DFT results

BaZnGa2In (space group I-4m2) / PBEsol+D3 (remark: doubtful: it includes the strain energy of another functional's geometry) / ΔHf -0.41 eV per atom